[one-shot HSE06 on r²SCAN+rVV10 orbitals and geometries] isolated slab with 8 metal-atom layers built from bulk ferroelectric Pca21 Hf₀.₅Zr₀.₅O₂ in the (001) orientation, polar axis c, Hf and Zr in alternate planes, with 1 × (F⁻ added on the positive face and O replaced by F on the negative face) per 26 Å² cell (remark: not checked against measurements; rough, as the bare film leaves this phase): reaction energy per pair of surface charges added to the bare film, consuming HF and releasing H₂O (negative = favorable) = -1.523 eV
[r²SCAN on r²SCAN+rVV10 geometries] T-phase (P42/nmc) ZrO₂ (110) film with 4 layers of metal ions and vacuum on both sides, indexed on a 3.6 × 3.6 × 5.2 Å cell, with 2 H2O taken up on each face per 26 Å² cell (remark: the same calculation in r2SCAN+rVV10 missed its lab check; the bare film was held to its symmetry): binding energy per adsorbed H₂O relative to the pristine film (negative for favorable binding) = -1.944 eV
[PBEsol on r²SCAN+rVV10 geometries] T-phase (P42/nmc) HfO₂ (110) film with 2 layers of metal ions and vacuum on both sides, indexed on a 3.6 × 3.6 × 5.2 Å cell, with 2 × (O replaced by 2 F) on each face per 26 Å² cell (remark: not checked against measurements; the film left that phase as it relaxed, and what it became depends on the search; the bare film was held to its symmetry): oxygen-to-fluorine substitution energy of the bare film per O replaced by 2 F (reactant HF, byproduct H₂O, negative if favorable) = -3.399 eV